Q: What does DFT-r2SCAN give for neutral Bi_Ga in tetragonal In6GaBi (P4/mmm) (32-atom cell)?
A: The electronic DOS in a window of about ±0.4 eV centered on the Fermi energy is 0.473 states/eV per atom.

Task: estimate the optB88-vdW result for orthorhombic TiBr2I (Ama2).
Answer: electronic DOS in a window of about ±0.4 eV centered on the Fermi energy 1.107 states/eV per atom, spin polarization around the Fermi energy 12.98 % and highest spin magnetic moment among all atomic sites 0.105 μB

Q: What does DFT-r2SCAN give for Pt_Rh in cubic RhZn7 (Fm-3m) (1 in 4)?
A: The substitution energy E_sub is -0.1 eV.

Q: What does HSEsol give for tetragonal Zn2SnGeAs4 (I-4)?
A: The computed lowest direct band-gap energy E_dir is 0.752 eV and the directional harmonic mean hole mass ⟨1/m_h*⟩⁻¹ is 0.102 m_0.